First-principles data

amorphous SiO2 with 4.1 OH/nm², reaction O-H* + benzaldehyde → O-(benzaldehyde·H)*, 1.45 nm² supercell by r2SCAN+rVV10 (remark: one patch of a glass that a learned potential made; the slab has a lower form) -> d_TS(H–O) of the bond formed in the reaction 0.98 Å, d_TS(C–O) of the bond formed in the reaction 2.31 Å, O–H separation at the saddle point for the bond that breaks 2.07 Å, minimum possible magnitude of the transition state's imaginary frequency 112 cm-1, ZPE correction to the transition-state energy, relative to the separated reactants 0.09 eV